Computed values

HSE06 predicts that gallium-site hafnium in zinc-blende gallium(III) arsenide [F-43m] (charge 0, spin 1/2, about D2 symmetry, nucleus: As with 4 Ga at 2.45 to 2.46 Å, 6.2 Å from the atom with the most spin, mean of 4 alike) has a quadrupole coupling eQVzz/h of ⁷⁵As of -3.70 MHz, a field-gradient asymmetry η of 0.12 and a net spin on the atom (in its Voronoi cell) of 0.002 electrons.
HSE06-D3(BJ)//r²SCAN+rVV10 with a ωB97M-V cluster correction gives the etch step (*N)2SiCl2 + HCl(g) → (*N)SiCl3 + *NH (HCl breaking the Si-N back bond; once the site has reacted with 1 HCl; the site also has a dative bond to *NH2) on β-Si3N4(0001) with 6.0 Cl and 6.0 NH per nm² (1.50 nm² cell) (remark: not checked against measurements) an adsorption energy before reaction (negative if bound) of -0.11 eV.
RPBE//r²SCAN+rVV10 predicts that the etch step (*Si)GeCl3 + Cl(g) → *Si• + GeCl4(g) (Cl• breaking the last Ge-Si back bond, from the Ge side) on (111) surface of silicon with one H atop every top-layer Si atom (1.15 nm^2 surface supercell) (remark: not checked against measurements; its electronic state is in doubt) has a desorption energy of the gaseous product of -0.28 eV.
HSE06 predicts that the hafnium-niobium pair (Hf_Zr–Nb_Zr) in baddeleyite (zirconium oxide) (charge -1, spin 1, about C1 symmetry, nucleus: Zr with 7 O at 2.07 to 2.26 Å, 3.43 Å from the atom with the most spin) (remark: hardly checked against measurements for such a metal; the isotropic part is numerically unsure by about 3 MHz; the isotropic part lacks core polarization) has a principal ⁹¹Zr hyperfine value (smallest in size) of -3.04 MHz, a principal ⁹¹Zr hyperfine value (middle in size) of -3.53 MHz and a principal ⁹¹Zr hyperfine value (largest in size) of -3.81 MHz.